DFT results

[r2SCAN+D3(BJ)-ATM] Al6Cu3Sr2 in P-62m, #189, (10-10) facet, 6.7 Å slab (remark: doubtful): electronic DOS in a window of about ±0.2 eV centered on the Fermi energy = 0.345 states/eV per atom
[r2SCAN meta-GGA] Pd2Si in Fm-3m, (110) surface, 12.0 Å film: avg. NN distance rNN = 2.431 angstrom, film thickness measured between the outermost atomic centers = 10.04 angstrom, closest atom–atom distance = 2.402 angstrom
[r2SCAN meta-GGA] InMg2N in R-3m, #166, neutral In vacancy (VIn), 28-atom host supercell: average outward movement of the atoms coordinating the defect site = -0.050 angstrom, largest atomic shift in the host crystal = 0.248 angstrom
[r2SCAN meta-GGA] PtWNb6 in I4/mmm, #139: cell parameter a = 4.608 angstrom, lattice parameter c = 13.07 angstrom, crystal density = 11.21 g/cm3, avg. NN distance rNN = 2.812 angstrom, closest atom–atom distance = 2.811 angstrom
[HSE06 hybrid DFT] Ni2GdO4 in I41/a, #88, neutral antisite Ni on the Gd sublattice (NiGd), 28-atom host supercell (remark: doubtful: the cells may be in different spin or electronic states, so their differences needn't come from the stated change): electronic DOS in a window of about ±0.4 eV centered on the Fermi energy = 0.019 states/eV per atom
[r2SCAN meta-GGA] delafossite AlAgO2 in R-3m, #166, Ru incorporated on the Al sublattice (RuAl), 1 in every 7 substituted: substitutional energy = 6.30 eV
[DFT-LDA] BaCaN4 in C2, neutral Ca interstitial, 24-atom cell: electronic DOS in a window of about ±0.4 eV centered on the Fermi energy = 0.518 states/eV per atom
[PET-OMat-S (machine-learned potential)] CaPt3B in P-31m, neutral Ar interstitial, 30-atom cell, from the pure elements: defect formation energy = 6.12 eV
[MACE-MPA-0 (machine-learned potential)] Ag4CaP2 in Cmmm, #65: bulk modulus B = 75 GPa
[r2SCAN meta-GGA] Pb6S5Se in P-3m1, #164: cell parameter a = 4.251 angstrom, lattice parameter c = 20.81 angstrom
[r2SCAN meta-GGA] CuHf6Te2, (10-10)-oriented film, with a thickness of about 13 Å, orientation given in the ordered crystal's own axes: vacuum work function = 3.75 eV
[SevenNet-0+D3(BJ) (machine-learned potential)] W3S4Te2 in Cm, #8: bulk modulus B = 54 GPa
[HSE06 hybrid DFT] SnGa4Sb2Te in Fmm2, #42: heat of formation = -0.21 eV/atom
[r2SCAN+SOC] ZnPt9Sc2 in P4/mmm, #123, neutral Pt vacancy (VPt) (site 1 of 4), 24-atom host supercell: electronic DOS in a window of about ±0.4 eV centered on the Fermi energy = 0.688 states/eV per atom
[HSE06 hybrid DFT] WMo2CrN4 in P-6m2, (11-20) surface, 5.6 Å film (remark: doubtful: it includes the strain energy of another functional's geometry): E_surf = 2.44 J/m2
[DFT (PBEsol)] Zn4AgNi, (100)-oriented film, ~13 Å thick ({001} of the parent tetragonal lattice): cell parameter a = 2.861 angstrom, unit-cell edge length b = 6.601 angstrom, avg. NN distance rNN = 2.499 angstrom, geometric thickness (center to center of the outermost atoms) = 11.03 angstrom
[HISS] CuNbTe2 in P21/m, #11: theoretical VBM–CBM gap = 0.00 eV
[mBEEF] ordered BaMg2Te2.5S0.5 in C2, #5 (remark: doubtful: it includes the strain energy of another functional's geometry): heat of formation = -1.34 eV/atom
[HSEsol] Sn2AgAu in P21/m, #11, (001) facet, 21.1 Å slab (remark: doubtful: it includes the strain energy of another functional's geometry): E_surf = 0.55 J/m2
[HSE06+D3] AsSeCl in C2/m, #12, ultrathin sheet, thickness 1 layer: CBM effective mass = 0.48 mₑ
[MACE-MPA-0 (machine-learned potential)] Zr5Pb3P in P63/mcm, neutral Zr vacancy (17-fold site), 36-atom cell, from the pure elements: defect formation energy = 2.31 eV
[r2SCAN+SOC] Cu3Ag5 in Pmm2, #25, In incorporated on the Ag sublattice (InAg) (next to 7 Ag and 6 Cu), 1 in every 20 substituted: electronic DOS in a window of about ±0.4 eV centered on the Fermi energy = 0.281 states/eV per atom
[r2SCAN+D3(BJ)] Au4In in I4/m, (100) surface, 6.6 Å film: E_surf = 1.22 J/m2
[PET-OMAD-S (machine-learned potential)] Nb2WSi6 in C222: heat of formation = -0.56 eV/atom